formula	symmetry	functional	result
Co5Fe2	C2/m, No. 12	r²SCAN	electric field gradient Vzz at Fe 0.72 ×10²¹ V/m²; EFG asymmetry parameter η at the Fe site 0.66
BPt2Rh4Sn2	I4/mmm, No. 139	r²SCAN	shear elastic modulus 69.7 GPa; tensile modulus 189 GPa; Poisson's coefficient ν 0.35; calculated density 13.2 g/cm³; bulk modulus 217 GPa; elastic anisotropy index Aᵁ 0.05
Rh2CuZn6	C2/m	r²SCAN	Rh 4d partial density of states at the Fermi level per eV per Rh atom 0.53; Cu 3d partial density of states at the Fermi level per eV per Cu atom 0.12; Zn 3d partial density of states at the Fermi level per eV per Zn atom 0.009
PdRh2Si2	P4/mbm, No. 127	r²SCAN	spectral reflectance R(λ) at 450 nm 37 %; spectral reflectance R(λ) at 550 nm 35 %; spectral reflectance R(λ) at 633 nm 50 %; spectral reflectance R(λ) at 650 nm 53 %
BiSe2Y3	P-3m1, No. 164	r2SCAN+rVV10	calculated bandgap energy 0.00 eV
Al4AuGdGe2	R-3m, No. 166	r²SCAN	avg. Bader vol. (Gd) 18.9 Å3; avg. Bader vol. (Au) 39.3 Å3; avg. Bader vol. (Al) 8.2 Å3; avg. Bader vol. (Ge) 34.2 Å3
CoZn2	Cmcm	r²SCAN	Co 3d partial density of states at the Fermi level per eV per Co atom 0.43; Zn 3d partial density of states at the Fermi level per eV per Zn atom 0.006
Ga2La4P	C2/m, No. 12	r²SCAN	saturation magnetic polarisation Js 0.080 T; spin polarization P at the Fermi energy 28 %
AuPdPtZn3Zr3	P-6, No. 174	r²SCAN	energy width ΔE of the hyperbolic window 0.00 eV; average interband contribution to Im(ε) in the 800–2500 nm range 36
double perovskite Ca2FeO6Os	-	r2SCAN+U	absolute value of the spin moment μS at the Fe site (SOC included) 3.93 Bohr magnetons; absolute value of the spin moment μS at the Os site (SOC included) 1.22 Bohr magnetons; total spin magnetic moment with spin-orbit coupling 2.09 μB per formula unit
BaPSb	P2_1/m, No. 11	r2SCAN+rVV10	shortest P–P distance 2.34 angstrom; shortest Sb–Sb distance 2.87 angstrom; first-neighbor distance r(Ba–P) 3.32 angstrom
AgLiNa2Se2	Ibam, No. 72	r2SCAN shifted to the HSE06 gap	n∞ 2.29; electronic dielectric constant 5.25; index of refraction at 589 nm 2.53; long-wavelength Δn 0.015; Δn at 589 nm 0.101; threshold energy for direct absorption of 1 per micrometer 1.98 eV